DFT results

1. bare Cu(111), reaction [C6H6N]* + Ru(acac)2(CO)2 → acac* + [C6H6N]Ru(acac)(CO)2 (Ru(acac)2(CO)2 = bis(acetylacetonato)dicarbonylruthenium) at a full inhibitor layer of aniline (bound by aniline → C6H6N* + ½ H2; 5.4 per nm²), less one molecule per cell,, 1.48 nm² cell: rev-vdW-DF2//r2SCAN+rVV10 (remark: not checked against measurements; a surface atom is drawn up, over an unknown barrier; an inhibitor lifts off the surface, over an unknown barrier; from a constrained structure, not a true saddle) ΔETS (vs. separated reactants) 2.46 eV, Ea from the adsorbed state 2.96 eV
2. wurtzite CoO(0001) with 5.7 bridging OH per nm² (a model of cobalt's native oxide), MoO2Cl2 adsorbed on a full inhibitor layer of butanethiol (bound by BuSH + OH* → C4H9S* + H2O; 5.7 per nm²), less one molecule per cell,, 1.40 nm² cell: optB88-vdW//r2SCAN+rVV10 (remark: not checked against measurements; it binds more strongly between the inhibitors; this method nearly closes the oxide's gap) molecular ΔE_ads (negative for binding) -0.67 eV
3. clean (110) facet of W, reaction Hf(OiPr)4 → C12H27HfO4* + H* (by C-H scission; Hf(OiPr)4 = tetraisopropoxohafnium) at a full inhibitor layer of butanethiol (bound by BuSH → C4H9S* + ½ H2; 6.1 per nm²), less one molecule per cell,, simulation cell cross-section 1.48 nm²: r2SCAN+rVV10 (remark: the reference layer relaxed to a lower form) Bader net atomic charge of the reacting W at the saddle point 0.26 e, Bader net atomic charge of the reacting C at the saddle point -0.22 e, Bader net atomic charge of the reacting H at the saddle point -0.19 e
4. clean (111) facet of Rh, HfCl4 adsorbed on a full inhibitor layer of (dimethylamino)trimethylsilane (bound by SiMe3(NMe2) → SiC5H14N* + ½ H2; 2.0 per nm²), less one molecule per cell,, simulation cell cross-section 0.99 nm²: rev-vdW-DF2//r2SCAN+rVV10 (remark: not checked against measurements; its electronic state is in doubt; r2SCAN+rVV10's magnetism here may be an artefact) molecular ΔE_ads (negative for binding) -2.03 eV